DFT results

crystal; space group; theory; result
C20H24N8O6S6; P-1; r2SCAN+rVV10; "average Bader volume per C atom 10.1 Å³; average Bader volume per H atom 4.5 Å³; average Bader volume per O atom 17.1 Å³; average Bader volume per N atom 16.1 Å³; average Bader volume per S atom 18.3 Å³"
LiCa2PaTe4; P2/m; r2SCAN+rVV10; "first-neighbor distance r(Li–Te) 3.08 Å; first-neighbor distance r(Pa–Te) 3.11 Å; first-neighbor distance r(Ca–Te) 3.13 Å"
Ba5Sb3O; I4/mcm; r2SCAN+rVV10 shifted to the HSE06 gap; "long-wavelength refractive index 3.17; electronic contribution to the dielectric constant 10.1; refractive index n (λ = 589 nm) 3.66; Δn(λ → ∞) 0.484; birefringence at 589 nm 0.228; direct absorption edge (α = 1 μm⁻¹) 0.74 eV"
K4CdO3; Cc; r²SCAN; "first-neighbor distance r(Cd–O) 2.10 Å; first-neighbor distance r(K–O) 2.54 Å"
Sc4CO3; Pm-3m; r²SCAN; "plasma energy 5.03 eV; r.m.s. Fermi speed 6.13 ×10⁵ m/s; ρ0 × λ 12.3 ×10⁻¹⁶ Ω m²"
U2Ir2In; P4/mbm; r²SCAN; "largest spin magnetic moment in an atom-centered sphere 1.78 μB; energy of the lowest competing magnetic order relative to the lowest altermagnetic order -43 meV per magnetic atom"
Mg2Al7; P-31m; r²SCAN; volume per atom 17 Å³ per atom
Cs3Al2H9; P63/mmc; r²SCAN; "mean Bader charge on cesium atoms 0.82 e; mean Bader charge on aluminum atoms 2.34 e; mean Bader charge on hydrogen atoms -0.79 e"